Computed values

r2SCAN predicts that a neutral missing Al atom (v(Al)) (site 2 of 4) in Hf3NbAl8 intermetallic (R3m, no. 160) (48-atom supercell, referenced to the pure elements) has an energy of formation of 1.11 eV.
PBEsol+D3(BJ) gives a neutral missing K atom (v(K)) (14-fold site) in potassium gold arsenide K3Au3As2 (R-3m, no. 166) (32-atom supercell, referenced to the pure elements) (remark: doubtful: it includes the strain energy of another functional's geometry) an energy of formation of 2.43 eV.